r²SCAN+D3(BJ)+SOC run on BaYAgTe3 (space group Cmcm), Sb substituting for Te (3-fold site), 1 in 18 (remark: doubtful: it includes the strain energy of another functional's geometry) finished: substitutional energy = 1.86 eV
r²SCAN+SOC run on MgLa2YO (space group P4/mmm, tetragonal), neutral antisite La on the Mg sublattice, 40-atom cell, from the pure elements finished: formation enthalpy = 0.81 eV